dissociation of Al(CH<sub>3</sub>)<sub>3</sub>* into Al(CH<sub>3</sub>)<sub>2</sub>* and CH<sub>3</sub>* on the Al/Ni-terminated NiAl(110) surface precovered with 22.4 Ni atoms per nm², in-plane cell area 0.94 nm² | rev-vdW-DF2 (remark: this method puts whole depositions too far uphill; the surface itself rearranges; the program warned about an electronic state; the layer rearranges into a higher form than its reference, and a lower one may exist; an adsorbed state may be short-lived; the layer rearranges into a lower form than its reference) | reaction energy relative to isolated adsorbed species, without coadsorbate interactions -0.20 eV